DFT results

| Crystal | Space group | Case | Method | Remark | Result | experimental value |
|---|---|---|---|---|---|---|
| stannite-type Cu$_2$ZnGeTe$_4$ | - | - | DFT (r2SCAN) | - | ΔH$_f$ -0.2 eV per atom | - |
| orthorhombic Ag3 Na5 S4 | Pccm, orthorhombic | - | DFT (r2SCAN) | - | volume per atom 23 Å³/atom | - |
| Hg5Te4S | P3m1 | - | r2SCAN+rVV10 | - | bulk modulus 44 GPa | - |
| triclinic Ag4 Hg3 Se9 Sn2 | P1, triclinic | (1 $\bar{1}$ 0)-oriented surface | r2SCAN+rVV10 | - | surface energy σ 0.3 J m⁻² | - |
| monoclinic As1 In1 Se1 | P2$_1$/m, monoclinic | neutral In vacancy, In-rich regime | r2SCAN+rVV10 | - | formation energy 2.9 eV | - |
| tetragonal Bi2 O2 Te1 | I4/mmm, tetragonal | Cu interstitial | a hydrogen-like model (on r2SCAN's band mass) | a hydrogen-like estimate | donor transition level below the conduction band minimum 0.00 eV; distance of the deepest charge transition level from the closer band edge 0.00 eV | - |
| CaAl2Si2-type BaMg$_2$As$_2$ | - | - | r2SCAN+rVV10 | - | volume per atom 27 Å³/atom | - |
| Na2Mg(SO3)2·2H2O | P-1 | - | hybrid DFT (HSE06) | - | calculated band gap 6.6 eV | - |
| Ag2CdSiTe2S2 | C2 | - | r2SCAN+rVV10 | - | ΔH$_f$ -0.3 eV per atom | - |
| CrB-type NbB | Cmcm | (010) surface | r2SCAN+rVV10 | - | electron work function 4.1 eV | NbB (Cmcm): work function = 3.58 eV (extrapolated to 0 K from linear high-temperature dependence) |
| orthorhombic Bi2 Th1 | Pnma, orthorhombic | (1 0 2)-oriented surface | DFT (r2SCAN) | - | surface energy σ 0.7 J m⁻² | - |
| cubic Li2 Ni1 Si1 | F$\bar{4}$3m, cubic | (1 1 0)-oriented surface, NM calculation | DFT (r2SCAN) | - | surface energy σ 1.1 J m⁻² | - |
| tetragonal Cu1 Ga1 In1 Li1 Te4 | I$\bar{4}$, tetragonal | (1 0 0)-oriented surface | r2SCAN+rVV10 | - | surface energy σ 0.7 J m⁻² | - |
| orthorhombic As1 Te1 Y1 | Pnma, orthorhombic | - | r2SCAN+D4 | - | bulk modulus 71 GPa | - |
| trirutile Bi$_2$MgO$_6$ | - | - | DFT (r2SCAN) | - | volume per atom 13 Å³/atom | - |
| orthorhombic Cr2 O4 Si1 | Fddd, orthorhombic | - | hybrid DFT (HSE06) | - | calculated band gap 3.9 eV | - |
| monoclinic F5 O1 Sn2 | C2/m, monoclinic | - | hybrid DFT (HSE06) | - | calculated band gap 3.3 eV | - |
| cubic perovskite BaNbO$_3$ | Pm$\bar{3}$m, cubic | - | phonons alone in r2SCAN, at 300 K | - | electron mean free path λ at 300 K (r2SCAN) 16.0 nm | - |
| orthorhombic Al3 Fe1 Ta2 | Pbcm, orthorhombic | - | DFT (r2SCAN) | - | volume per atom 15 Å³/atom | - |
| orthorhombic O4 Pb1 Si1 Sr1 | P2$_1$2$_1$2$_1$, orthorhombic | - | G0W0 with spin-orbit coupling | - | calculated band gap 5.4 eV | - |
| MnB2O4 | P21/c | (102) surface | r2SCAN+U | - | surface energy σ 1.0 J m⁻² | - |
| monoclinic Mg4 Se5 Zn1 | P2$_1$, monoclinic | - | hybrid DFT (HSE06) | - | calculated minimum direct energy gap 3.46 eV; calculated band gap including spin-orbit coupling 3.34 eV | - |
| monoclinic Fe1 Mn1 O6 Y2 | P2$_1$/c, monoclinic | - | hybrid DFT (HSE06) | - | calculated minimum direct energy gap 2.25 eV | - |
| OsO2 | P42/mnm | - | DFT (r2SCAN) | - | G 109 GPa; elastic modulus 293 GPa | - |
| Sc2Se3 | Fddd | interstitial F | r2SCAN, against HSE06's band edges | - | donor transition level below the conduction band minimum 0.97 eV; acceptor level above the VBM 0.49 eV; distance of the deepest charge transition level from the closer band edge 0.49 eV | - |
| Ti5N4 | P-3m1 | (10-14) surface | DFT (r2SCAN) | - | surface energy σ 1.8 J m⁻² | - |
| hexagonal Sm5 Tl4 | P6$_3$/mcm, hexagonal | - | DFT (r2SCAN) | - | volume per atom 29 Å³/atom | - |
| monoclinic Al4 O8 Si1 | C2/m, monoclinic | - | DFT-PBEsol | - | ΔH$_f$ -3.0 eV per atom | - |
| tetragonal Cu2 Hf1 Rh1 | I4/mmm, tetragonal | (0 0 1)-oriented surface | r2SCAN+rVV10 | - | surface energy σ 2.4 J m⁻² | - |
| orthorhombic Ce1 S1 Te2 | Cmcm, orthorhombic | - | r2SCAN+rVV10 | - | density 6.31 g/cm3; formation energy with respect to competing phases -2 meV/atom; atomization energy per atom 4.51 eV per atom; Fermi-level density of states 0.24 per eV per atom | - |
| Ag2ZnSnS4 | I-42m | - | hybrid DFT (HSE06) | - | calculated band gap 1.4 eV | - |
| orthorhombic Cu11 Th3 | Immm, orthorhombic | - | r2SCAN+rVV10 | - | calculated band gap 0.0 eV | - |